free-standing HfO₂ slab (parent phase: polar orthorhombic Pca21, orientation: (011), cation layers: 8), polar axis c, with 4 H2O taken up on each face and 1 × (H⁺ taken off on the positive face and H⁺ added on the negative face) per 37 Å² cell; LDA on r²SCAN+rVV10 geometries (remark: not checked against measurements; the bare film is only metastable); energy change from the bare film (per cell, taking up H2O, negative if favorable): -13.867 eV
free-standing ZrO₂ slab (parent phase: polar orthorhombic Pca21, orientation: (011), cation layers: 8), polar axis c, with 3 H2O taken up on each face per 38 Å² cell; r²SCAN on r²SCAN+rVV10 geometries (remark: the same calculation in r2SCAN+rVV10 missed its lab check; includes the effect of the field from its faces' net charge; the bare film is only metastable); energy change from the bare film (per H2O taken up, negative if favorable): -1.348 eV
free-standing Hf₀.₅Zr₀.₅O₂ slab (parent phase: polar orthorhombic Pca21, orientation: (101), cation layers: 8), polar axis c, Hf and Zr in alternate planes, at +1.5% biaxial strain, with 1 × (OH⁻ added on the positive face and H⁺ added on the negative face) per 38 Å² cell; one-shot HSE06 on r²SCAN+rVV10 orbitals and geometries (remark: not checked against measurements; the bare film is only metastable); energy change from the bare film (per pair of charges put on the faces, taking up H2O, negative if favorable): -2.509 eV